We ran LC-ωPBE-D3(BJ)/SMD//B3LYP-D4 on Ti-O bond scission in Ti(OSiH₃)₂(OH)-OSiH₃ (Ti silicate cluster model) by H₂O₂ in water without O-O bond cleavage (3 further explicit waters, etchant at 1 mol/L, a path on which the metal first binds the new group) (remark: this method missed its lab check; includes the metal's uptake of water; the metal may hold too few waters; forms with a further bridge, which can be much lower, were left out) and found that its Gibbs energy of the third intermediate relative to the separated reactants (with the bond whole and a new group other than water on the metal, 25 °C) is 11.2 kJ/mol, its Gibbs energy of the fourth intermediate relative to the separated reactants (with the bond whole and a new group other than water on the metal, 25 °C) is 4.6 kJ/mol, its Gibbs energy of the fifth intermediate relative to the separated reactants (with the bond whole and a new group other than water on the metal, 25 °C) is -0.1 kJ/mol, its Gibbs energy of the fifth transition state relative to the separated reactants (Ti-O breaks, 25 °C) is 15.2 kJ/mol and its Gibbs energy of the product complex relative to the separated reactants (25 °C) is 10.4 kJ/mol. When Tc substituting for Si (Tc_Si) in quartz (SiO₂) in #154 (charge +1, spin 1, about C2 symmetry, nucleus: O with 1 Si at 1.67 Å and 1 Tc at 1.80 Å, 1.8 Å from the atom with the most spin, mean of 2 alike) is calculated with DD-PBE0 on HSE06 geometries, the isotropic ¹⁷O hyperfine coupling a is -8.81 MHz, the axial ¹⁷O hyperfine coupling b (A∥ = a + 2b) is 7.32 MHz, the quadrupole coupling eQVzz/h of ¹⁷O is -5.69 MHz and the net spin on the atom (in its Voronoi cell) is 0.142 electrons. When the reaction O-H* + O-Sn(NMe2)3* → (O)2Sn(NMe2)2* + HNMe2 (later ligand exchange; following O-H* + Sn(NMe2)4 → O-Sn(NMe2)3* + HNMe2; the grafted Sn is bonded to two O of the surface) on m-HfO₂(1̄11) surface with mixed hydroxylation, 2.3 bridging and 2.3 terminal OH per nm² (1.31 nm² cell) is calculated with ωB97M-V//r2SCAN+rVV10 (remark: r2SCAN+rVV10 missed its lab check on barriers), the activation barrier is 1.50 eV and the reverse barrier (from the adsorbed products) is 0.60 eV. We ran HSE06 on the Mg–Hf complex (Mg_In–Hf_In) in bixbyite In₂O₃ in #206 (charge +1, spin 1/2, on the In site with 6 O at a mean 2.18 Å and the In site with 6 O at a mean 2.19 Å, about C1 symmetry, nucleus: In with 6 O at 2.12 to 2.32 Å, 4.82 Å from the atom with the most spin) (remark: the isotropic part lacks core polarization) and found that its principal ¹¹⁵In hyperfine value (smallest in size) is -53.1 MHz, its principal ¹¹⁵In hyperfine value (middle in size) is -57.2 MHz and its principal ¹¹⁵In hyperfine value (largest in size) is -57.6 MHz. When a Mo vacancy near the interface of a-SiO₂ on single-layer MoS₂ (3.1 Å into the monolayer MoS2 from interface 2, at a site bonded to 6 S) is calculated with r2SCAN+rVV10 (remark: one site in one model; includes a wider rearrangement of the stack; the carrier is trapped on other atoms nearby; not converged with the cell's size; the same calculation in HSE06 missed its lab check), the transition level above valence band of monolayer MoS2 (+1/0) is 0.06 eV and the transition level above valence band of monolayer MoS2 (0/-1) is 0.69 eV. When AlP (F-43m) with Cd on 6.25% of the Al sites (1.5×10²¹ cm⁻³) (periodic array of neutral dopants, at the undoped r2SCAN lattice, no spin-orbit coupling) is calculated with r²SCAN (remark: not checked against measurements), the number of free holes per dopant is 1. When the reaction Sb(CH3)3(g) → Sb(CH3)2* + CH3* (dissociative adsorption) at the two atoms of one dimer (bare Si and bare Si) on otherwise saturated H/Si(001)-(2×1) surface (2.36 nm² cell) is calculated with r2SCAN+rVV10 (remark: not checked against measurements), the adsorption energy before reaction (negative if bound) is -1.46 eV and the reaction energy (from the separated reactants to the product) is -3.05 eV. When SiH2I2 adsorbed on chlorinated rutile TiO2(110), with 2.6 terminal Cl and 2.6 bridging Cl per nm² (coverage 0.87 per nm², intact) is calculated with ωB97M-V//r2SCAN+rVV10 (remark: not checked against measurements; depends on the slab's thickness), the adsorption energy (negative if bound) is -0.93 eV. We ran LAK with a full core hole on r2SCAN geometries on an O atom (of a hydroxyl; neighbours Zn at 1.99 Å (which has 4 O), Zn at 2.04 Å (4 O), Zn at 2.10 Å (5 O); H at 0.966 Å; 0.97 Å from the defect) at interstitial H (charge +1; as a hydroxyl; nearest metals Zn at 2.3 Å, Zn at 2.4 Å, Zn at 2.4 Å, Zn at 2.5 Å and Zn at 2.9 Å) in amorphous In-Zn-O with In:Zn = 1:5 (remark: such values missed their lab check; a learned potential made the glass; includes a lasting rearrangement of the glass) and found that its shift of the onset of the O K-edge absorption (relative to the same atom without the defect) is 1.53 eV and its shift of the centroid of the O K-edge absorption (relative to the same atom without the defect) is 1.04 eV. We ran PBEsol on Nb on Hf's site in a stack of amorphous HfO2 between TiN(001) electrodes with 5.2 more O per nm² (2.6 Å from the electrode's outer plane at interface 1, at a site bonded to 1 N + 7 O, 8.6×10¹³ per cm²) (remark: one site in one model; only its sign was checked against measurements) and found that its shift of the electron barrier (positive if the effective work function rises) is -0.14 eV. We ran r2SCAN molecular dynamics on the recoil ejection of Si from the surface of bare C54-TiSi2(001) (kick 25° from the outward normal at a random open azimuth to the Si atom, which has 4 Si-Ti and 3 Si-Si bonds to the surface and is outermost, 1.57 nm² cell at 0 K, one trajectory after a recoil of 8.072 eV) and found that its kinetic energy of the Si along the normal (at 67.03 fs) is 1.62 eV, its kinetic energy of the Si along the normal (at 84.95 fs) is 1.02 eV, its kinetic energy of the Si along the normal (at 104.61 fs) is 0.67 eV and its kinetic energy of the Si along the normal (at 130.42 fs) is 0.48 eV. We ran r2SCAN+rVV10 on HCOOH adsorption on isolated single-layer h-BN without a substrate (coverage 0.74 per nm², intact) and found that its shortest hydrogen bond (O-H···N, from the adsorbate's H to the acceptor) is 2.09 Å, its largest change in O-H bond length on adsorption is 0.010 Å, its largest change in C-O bond length on adsorption is -0.007 Å and its largest change in C-H bond length on adsorption is 0.001 Å. When an O atom (bonded to 1 In, 1 Ga and 1 Zn; 2.82 Å from the defect) at interstitial H (charge +1; as a hydroxyl; nearest metals In at 2.6 Å, Zn at 2.7 Å, In at 2.8 Å, Zn at 2.9 Å and In at 3.0 Å) in amorphous In-Ga-Zn oxide (In:Ga:Zn = 1:2:1) is calculated with LAK on r2SCAN geometries (remark: such values missed their lab check; a learned potential made the glass), the quadrupole coupling C_Q of ¹⁷O is 4.30 MHz. We ran r2SCAN+rVV10 on polar orthorhombic (Pca21) HfO2 with Sc on 6.25% of the cation sites and compensating vacancies on 1.56% of the O sites ((111) film at +1% biaxial strain, one quasi-random Hf30Sc2O63 cell, uniform polarization reversal through the tetragonal structure) (remark: the tetragonal structure is distorted) and found that its volume per cation site (at the transition state) is 33.34 Å³ and its computed band gap (at the transition state) is 4.5 eV. When the reaction Ni(acac)2* → Ni(acac)* + acac* on Al/Ni-terminated NiAl(110) precovered with 21.9 Ni per nm² (1.64 nm² cell, acac: acetylacetonate) is calculated with optB88-vdW//rev-vdW-DF2 (remark: the same calculation in rev-vdW-DF2 missed its lab check on clean surfaces' barriers; only an estimate, as no saddle converged; it binds differently on the clean surface; the clean surface's value is doubtful), the energy of the transition state less that on the clean surface, both relative to the gas is -0.65 eV. We ran PBEsol on an ordered alloy with Al substituting for 1 of 8 Ga atoms in GaAs in #216 (neutral Ga7AlAs8 cell of symmetry F-43m, in shear on (111) along [11-2], other stresses relaxed) (remark: not checked against measurements; another distortion may set in much earlier; earlier instabilities weren't tested) and found that its ideal shear strength (first peak of the true stress) is 5.00 GPa, its engineering shear strain at the peak stress is 28 % and its change in the ideal shear strength from the pure host's is -0.8 %.